First-principles data

* vtms adsorbed on Al/Cu-terminated θ-CuAl2(101), vtms: vinyltrimethylsilane, SiC5H12: detailed balance with unit sticking on optB88-vdW//rev-vdW-DF2 (remark: the same calculation in rev-vdW-DF2 missed its lab check on binding energies) log10 of the desorption rate constant in s⁻¹ (200 °C) 8.0, log10 of the desorption rate constant in s⁻¹ (300 °C) 9.7, log10 of the desorption rate constant in s⁻¹ (400 °C) 10.9
* CH3CH(CH3)NCHCHNC(CH2)CH3 adsorbed on Al-terminated NiAl(100): detailed balance with unit sticking on optB88-vdW//rev-vdW-DF2 (remark: the same calculation in rev-vdW-DF2 missed its lab check on binding energies) log10 of the desorption rate constant in s⁻¹ (200 °C) -33.5, log10 of the desorption rate constant in s⁻¹ (300 °C) -23.9, log10 of the desorption rate constant in s⁻¹ (400 °C) -17.3
* AlCl adspecies on the Al termination of Ni₂Al₃(10-11): detailed balance with unit sticking on r²SCAN+rVV10//rev-vdW-DF2 (remark: the same calculation in rev-vdW-DF2 missed its lab check on binding energies) log10 of the desorption rate constant in s⁻¹ (200 °C) -11.2, log10 of the desorption rate constant in s⁻¹ (300 °C) -6.5, log10 of the desorption rate constant in s⁻¹ (400 °C) -3.3
* Al(CH₃CH(CH₂)CH₃)2(acac) adsorbed on the Al/Ru-terminated RuAl(110) surface, acac: acetylacetonate: detailed balance with unit sticking on optB88-vdW//rev-vdW-DF2 (remark: the same calculation in rev-vdW-DF2 missed its lab check on binding energies) log10 of the desorption rate constant in s⁻¹ (200 °C) -4.8, log10 of the desorption rate constant in s⁻¹ (300 °C) -0.1, log10 of the desorption rate constant in s⁻¹ (400 °C) 3.2
* atomic Cl adsorbed on Al-terminated D023-ZrAl3(110): detailed balance with unit sticking on RPBE//rev-vdW-DF2 (remark: the same calculation in rev-vdW-DF2 missed its lab check on binding energies) log10 of the desorption rate constant in s⁻¹ (200 °C) -25.0, log10 of the desorption rate constant in s⁻¹ (300 °C) -18.2, log10 of the desorption rate constant in s⁻¹ (400 °C) -13.4